DFT results

GGA-PBEsol run on monoclinic FeMnPtPd₂Ni₃ in Pm, at a pressure of 1.5 GPa finished: DOS near EF (about ±0.2 eV) = 0.946 states/eV per atom, electron spin polarization in an energy window around EF = -51.03 %, largest local spin magnetic moment μ_spin = 3.411 μ_B
optPBE-vdW run on PdAgSn6 in R-3 (remark: doubtful: it includes the strain energy of another functional's geometry) finished: E_f = -0.03 eV atom⁻¹
v2-sregTM run on orthorhombic mercury sulfide (HgS) in Pnma finished: computed smallest direct gap = 2.285 eV; vs observed: HgS (cinnabar (alpha), P3121): band gap = 2.1 eV (direct)
r²SCAN run on orthorhombic MgCdSe₂ in Amm2, cell parameters taken from MgCdTe₂ finished: B0 = 12 GPa
PET-OMAD-S+D3(BJ) (machine-learned potential) run on monoclinic C₄H₁₀Se in P2₁ finished: V/N = 8.8 Å³/atom
r²SCAN run on orthorhombic Ti₃Ag₃Au in Cmmm, (010)-plane biaxial strain: -2.4%, cell clamped out of plane finished: net magnetization = 0.11 μB per atom
r²SCAN run on 15R-ZnS in R3m, +1.5% uniaxial strain along [0001], other dimensions held finished: mh* (harmonic average over directions) = 0.477 mₑ, total energy per atom referenced to zero strain = 1.879 meV atom⁻¹, tension-positive uniaxial stress = 2.229 GPa; vs observed: unstrained ZnS (phase not stated): hole mass = 0.57 m_e (average weighted mass)
MEAM (force field) run on monoclinic Co₅Ni₇ in C2/m (remark: without LO-TO splitting) finished: top zone-centre optical mode = 316 cm^-1
rev-vdW-DF2 run on monoclinic HfZrV₂Se₈ in P2/m finished: V/N = 22.3 Å³/atom
GGA-PBEsol run on tetragonal tungsten triselenide (WSe₃) in P4/mbm finished: V/N = 35.3 Å³/atom
LDA run on ZnHgSe2 in P21/m finished: B0 = 27 GPa
r²SCAN run on Sc3YN2 in P63/mmc finished: theoretical density = 4.120 g/cc, mean nearest-neighbour distance = 2.396 Å, unit-cell edge length a = 3.245 Å, cell parameter along the c axis = 22.25 Å, average distance from the Y site to its 12 nearest neighbors = 3.418 Å